crystal & symmetry & case & functional & remark & result \\
\hline
rhombohedral BaTiO3 & R3m & Y on Ba's site & r²SCAN & - & number of singly occupied orbitals in the +1 charge state 0.0; number of singly occupied orbitals in the 0 charge state 1 \\
α-cristobalite SiO2(101) with 2.4 OSiMe3 and 2.4 OH per nm² & - & C atom (in C2H2; bonded to H and C, and to Si of the surface) of reacted C2H2 (turned into C3H5 (with CH3 from the slab, on Si)), coverage 0.61 per nm² & r²SCAN+rVV10 & one of several forms of this termination; other products may be lower & d_C-H 1.09 Å; bond length d(C-C) 1.34 Å; adsorbate–surface C–Si bond length 1.86 Å; vertical position with respect to the top non-H surface atom prior to adsorption -0.9 Å \\
amorphous phase of HfAl$_2$O$_5$ & - & reaction Al-O + H2 → Al-H + H-O of one molecule with one Al-O bond, reaction at Al in 4-fold O coordination, cleaving a representative 1.79 Å bond to O that is linked to 1 Al and 2 Hf at 120° and 128° to the cleaved bond & PBE0-D3(BJ) on r²SCAN+rVV10 geometries & not checked against measurements; a learned potential made the glass; the search is unsure in glasses with a metal & energy of the molecular precursor state relative to the gas-phase molecule plus the empty glass 0.17 eV \\
the gas-phase oxidative addition PtCl2(CO) + GeH4 → PtH(GeH3)Cl2(CO) & - & - & PW6B95-D3(BJ) on a saddle from the learned potential OrbMol-v2 & not checked against measurements; DFT didn't confirm this saddle & transition-state energy without ZPE or thermal corrections vs. the free reactants (singlet route, step 2 of 2) -93.3 kJ/mol \\
V_O–F complex near the o-Hf$_{0.5}$Zr$_{0.5}$O$_2$(100)/a-SiO$_2$ interface & - & in orthorhombic Hf$_{0.5}$Zr$_{0.5}$O$_2$, 1.8 Å from interface 1 & r²SCAN & one site in one model; not checked against measurements & binding energy (positive if bound) relative to interstitial F 3.5 Å into the orthorhombic Hf0.5Zr0.5O2 (Fermi level at the CBM of orthorhombic Hf0.5Zr0.5O2) 0.80 eV \\
amorphous phase of Zn$_2$SiO$_4$ & - & reaction Si-O + NH3 → Si-NH2 + H-O of one molecule with one Si-O bond, on average for 3 bonds taken as representative & r²SCAN+rVV10 & barely checked against measurements; a learned potential made the glass; probably about 0.2 eV too low, to judge by coupled cluster on molecules; the search is unsure in glasses with a metal; at some sites the attacked bond doesn't fully break; at some sites a higher saddle may lie on the way & E(TS) − E(free molecule) − E(empty glass) 1.96 eV \\
(111)-stacked superlattice of MgO and ZnO, both in the sodium chloride structure & - & layers 2 and 2 cation planes thick, unstressed R-3m cell, pseudo-cubic axes ordered a ≤ b ≤ c & PBEsol on r²SCAN+rVV10 geometries & not checked against measurements & site-averaged aa component of the O Born effective charge tensor -2.16 e; mean oxygen dynamical effective charge along the b axis -2.16 e; mean cc component of the Born effective charge tensor of O -2.16 e \\
α-Al$_2$O$_3$ (0001) (hydroxylated, bridging OH: 15.3 nm⁻²) & - & O atom (in a molecule with no bond to the surface; bonded to C and Hf; accepting an H bond from O) of intact adsorbed Hf(MeCp)2Me(OMe), θ = 0.73 nm⁻² & PBEsol ΔSCF on r²SCAN+rVV10 geometries & its lab check passed, but had no case like this & O 1s binding energy (referenced to the vacuum level of the adsorbate-free surface, calibrated to one measured line) 535.72 eV; O 1s CLS relative to the substrate component 1.38 eV \\
O vacancy with 2 added H atoms near the amorphous SiO$_2$/amorphous InGaZnO$_4$ interface & - & distance from interface 2 into the amorphous SiO$_2$: 5.6 Å & r²SCAN & one site in one model; shallow levels aren't counted; the passivant doesn't stay bonded at the defect; includes a wider rearrangement of the stack; its depth differs with its charge & thermodynamically stable charge state for all Fermi levels in the gap of amorphous InGaZnO$_4$ 4 e \\
amorphous HfO$_2$ with 6.7×10¹⁴ F atoms/cm² & - & ligand transfer F* + Ga(CH3)3 → CH3* + GaF(CH3)2, which hands CH3 to a top Hf atom (originally bonded to 5 F and 1 O), in-plane supercell area: 1.19 nm2 & rev-vdW-DF2//r²SCAN+rVV10 & not checked against measurements; one patch of a glass that a learned potential made; the surface is metastable, as it has a lower form & energy of the deepest well located, relative to the separated reactants -0.98 eV; E(separated products) − E(most strongly bound state found) 1.89 eV \\
Si2N2O & Cmc21 & sinoite structure, axes c < b < a, in tension along [100], other stresses relaxed & r²SCAN & past the first instability in r2SCAN & true stress at 30% elongation 72.1 GPa; true stress at 31.7% elongation 73.3 GPa; true stress at 32.5% elongation 73.6 GPa; true stress at 33.1% elongation 73.0 GPa \\
GaN(10-10) slab whose top Ga atoms each carry one NH$_2$ and whose top N atoms each carry one H & - & reaction N-H* + InMe3 → N-InMe2* + CH4 (first ligand exchange), computational cell spanning 0.99 nm^2 & r²SCAN+rVV10 & this method missed its lab check on barriers; a lower path may exist & barrier height ΔE‡ referenced to the adsorbed reactant state 1.41 eV; E(TS) − E(separated reactants) 0.27 eV; reverse barrier from the adsorbed products 1.64 eV; overall barrier for reaction and desorption, taken as the largest uphill energy difference from any earlier to any later state 1.41 eV \\
bulk AlAs (F-43m) in which 1.56% of the aluminum sites are occupied by silicon (impurity density 3.4×10²⁰ cm⁻³) & - & regularly spaced neutral dopants, constrained to the pristine r2SCAN cell, no SO coupling & TASK on r²SCAN geometries & not checked against measurements & E$_F$ relative to the CB edge 0.206 eV \\
pristine (101) facet of anatase TiO$_2$ & - & C atom (bonded to H and 2 C) of intact adsorbed acetylacetone (enol), θ = 0.86 nm⁻² & r²SCAN on r²SCAN+rVV10 geometries & - & Bader charge on C in the ground state 0.03 e; final-state Bader charge of C, including the core-hole charge -1.25 e; increase in the adsorbate's Bader electron population with the core hole (an overestimate of the charge transfer) 0.11 \\
ordered Hf$_{0.5}$Zr$_{0.5}$O$_2$ & No. 7 & Ga replacing Hf paired with La replacing Zr (GaHf–LaZr), polar orthorhombic phase, Hf and Zr in alternate (001) planes, charge -1, spin 1/2, about C1 symmetry, nucleus: Hf with 7 O at 2.02 to 2.31 Å, 2.12 Å from the atom with the most spin & PBEsol on HSE06 geometries & this charge is never the stable one & ∫(ρ↑ − ρ↓) dV over the atom's Voronoi cell -0.001 electrons \\
monoclinic ZrO2 & P21/c & N on O's site next to Ta on Zr's site, charge -1, spin 1/2, on the O site with 4 Zr at a mean 2.21 Å, about C1 symmetry, nucleus: Zr with 6 O at 2.07 to 2.32 Å and 1 N at 2.19 Å, 3.26 Å from the atom with the most spin & DD-PBE0 on HSE06 geometries & hardly checked against measurements for such a metal; the isotropic part is numerically unsure by about 3 MHz; the isotropic part lacks core polarization & isotropic hyperfine parameter a for zirconium-91 13.7 MHz \\